Simulation summary

Calculations on scission of surface-bound SiCl3CH3 into surface-bound CH3 and SiCl3 on Ru(0001) with rev-vdW-DF2 (remark: further bonds break past the saddle) yield a C-Si distance in the transition state (breaking bond) of 1.89 Å, a magnitude of the transition state's imaginary frequency (rigid slab) of 19 cm-1, a net Bader charge on the adsorbate in the transition state of -0.21 e and a zero-point correction to the forward barrier of -0.06 eV.
With rev-vdW-DF2, we obtain for SiClCH3* → CH3* + SiCl* on Si-terminated TaSi2(10-12) (remark: a lower path, on which other bonds change too, may exist) a C-Si distance in the transition state (breaking bond) of 2.29 Å, a magnitude of the transition state's imaginary frequency (rigid slab) of 288 cm-1, a net Bader charge on the adsorbate in the transition state of -0.48 e and a zero-point correction to the forward barrier of -0.05 eV.
Calculations on the reaction SiCH3* → CH3* + Si* on Si-terminated tetragonal WSi2(112) with rev-vdW-DF2 yield a C-Si distance in the transition state (breaking bond) of 2.09 Å, a magnitude of the transition state's imaginary frequency (rigid slab) of 165 cm-1, a net Bader charge on the adsorbate in the transition state of -0.10 e and a zero-point correction to the forward barrier of -0.06 eV.